Calculated properties

Calculations on Tb2Ni12As7 (P-6) with r2SCAN yield a Bader volume averaged over Tb sites of 15.7 Å3, a Bader volume averaged over Ni sites of 11.6 Å3 and a Bader volume averaged over As sites of 16.4 Å3. Calculations on RaHgBr4 (I41/amd) with r2SCAN+rVV10 yield a Bader volume averaged over Ra sites of 31.6 Å3, a Bader volume averaged over Hg sites of 26.1 Å3 and a Bader volume averaged over Br sites of 41.8 Å3. Calculations on cubic rubidium trifluorocadmate with r2SCAN yield a Bader volume averaged over Rb sites of 25.6 Å3, a Bader volume averaged over Cd sites of 13.7 Å3 and a Bader volume averaged over F sites of 15.6 Å3. With r2SCAN, we obtain for MgPd4Pt3 (C2/m) a Bader volume averaged over Mg sites of 5.2 Å3, a Bader volume averaged over Pd sites of 15.7 Å3 and a Bader volume averaged over Pt sites of 17.7 Å3. With r2SCAN+rVV10, we obtain for Tl3Nd2DyTe6 (C2/m) a Bader volume averaged over Tl sites of 32.1 Å3, a Bader volume averaged over Nd sites of 21.5 Å3, a Bader volume averaged over Dy sites of 18.1 Å3 and a Bader volume averaged over Te sites of 44.2 Å3. Calculations on Y2ZrS5 (Cmcm) with r2SCAN+rVV10 yield a Bader volume averaged over Y sites of 14.6 Å3, a Bader volume averaged over Zr sites of 13.0 Å3 and a Bader volume averaged over S sites of 33.3 Å3. Calculations on Sr4Ca4CuCo7O24 (Cm) with r2SCAN+U yield a Bader volume averaged over Sr sites of 14.6 Å3, a Bader volume averaged over Ca sites of 11.5 Å3, a Bader volume averaged over Cu sites of 7.5 Å3, a Bader volume averaged over Co sites of 6.7 Å3 and a Bader volume averaged over O sites of 11.6 Å3. Calculations on Ta2CoNi6 (C2/m) with r2SCAN yield a Bader volume averaged over Ta sites of 12.6 Å3, a Bader volume averaged over Co sites of 11.6 Å3 and a Bader volume averaged over Ni sites of 11.8 Å3. Calculations on CsAg2ZrCl8 (P-1) with r2SCAN+rVV10 yield a Bader volume averaged over Cs sites of 36.4 Å3, a Bader volume averaged over Ag sites of 21.0 Å3, a Bader volume averaged over Zr sites of 11.7 Å3 and a Bader volume averaged over Cl sites of 29.2 Å3. Calculations on MgInGaSe4 (I-4) with r2SCAN+rVV10 yield a Bader volume averaged over Mg sites of 6.9 Å3, a Bader volume averaged over In sites of 20.8 Å3, a Bader volume averaged over Ga sites of 14.6 Å3 and a Bader volume averaged over Se sites of 36.6 Å3. With r2SCAN+rVV10, we obtain for Ba3Ca3As4P2 (P-62m) a Bader volume averaged over Ba sites of 28.3 Å3, a Bader volume averaged over Ca sites of 16.2 Å3, a Bader volume averaged over As sites of 38.3 Å3 and a Bader volume averaged over P sites of 38.1 Å3. Calculations on MgHfIn2 (P4/mmm) with r2SCAN yield a Bader volume averaged over Mg sites of 6.6 Å3, a Bader volume averaged over Hf sites of 20.8 Å3 and a Bader volume averaged over In sites of 28.6 Å3. Calculations on ZnAs (Cm) with r2SCAN yield a Bader volume averaged over Zn sites of 15.4 Å3 and a Bader volume averaged over As sites of 25.9 Å3. With r2SCAN, we obtain for Ca5TaN4F2 (Amm2) a Bader volume averaged over Ca sites of 13.6 Å3, a Bader volume averaged over Ta sites of 12.5 Å3, a Bader volume averaged over N sites of 19.1 Å3 and a Bader volume averaged over F sites of 14.9 Å3. With r2SCAN, we obtain for Mg2Rh12As7 (P-6) a Bader volume averaged over Mg sites of 6.5 Å3, a Bader volume averaged over Rh sites of 16.7 Å3 and a Bader volume averaged over As sites of 15.3 Å3. With r2SCAN, we obtain for Sr2PdGe3 (Fmmm) a Bader volume averaged over Sr sites of 19.7 Å3, a Bader volume averaged over Pd sites of 27.0 Å3 and a Bader volume averaged over Ge sites of 26.8 Å3. Calculations on Ba2InGa3Al4 (P-4m2) with r2SCAN yield a Bader volume averaged over Ba sites of 26.7 Å3, a Bader volume averaged over In sites of 29.2 Å3, a Bader volume averaged over Ga sites of 28.4 Å3 and a Bader volume averaged over Al sites of 17.1 Å3. Calculations on Mo5Sb4 (I4/m) with r2SCAN yield a Bader volume averaged over Mo sites of 16.4 Å3 and a Bader volume averaged over Sb sites of 24.0 Å3. With r2SCAN, we obtain for BaPt2S3 (P41212) a Bader volume averaged over Ba sites of 26.7 Å3, a Bader volume averaged over Pt sites of 21.5 Å3 and a Bader volume averaged over S sites of 22.2 Å3. Calculations on Cu2GeSeS2 (Imm2) with r2SCAN yield a Bader volume averaged over Cu sites of 14.0 Å3, a Bader volume averaged over Ge sites of 14.9 Å3, a Bader volume averaged over Se sites of 26.9 Å3 and a Bader volume averaged over S sites of 23.1 Å3. Calculations on La4GaGe3 (Pmm2) with r2SCAN yield a Bader volume averaged over La sites of 26.1 Å3, a Bader volume averaged over Ga sites of 26.9 Å3 and a Bader volume averaged over Ge sites of 29.0 Å3. With r2SCAN, we obtain for Fr3LiIrO4 (C2/c) a Bader volume averaged over Fr sites of 35.8 Å3, a Bader volume averaged over Li sites of 3.1 Å3, a Bader volume averaged over Ir sites of 19.7 Å3 and a Bader volume averaged over O sites of 16.5 Å3. Calculations on K3Pm2TbS6 (C2/m) with r2SCAN+rVV10 yield a Bader volume averaged over K sites of 20.8 Å3, a Bader volume averaged over Pm sites of 18.5 Å3, a Bader volume averaged over Tb sites of 16.4 Å3 and a Bader volume averaged over S sites of 33.8 Å3. Calculations on K2UMoO6 (I4/mmm) with r2SCAN+U yield a Bader volume averaged over K sites of 16.8 Å3, a Bader volume averaged over U sites of 14.1 Å3, a Bader volume averaged over Mo sites of 10.5 Å3 and a Bader volume averaged over O sites of 13.7 Å3.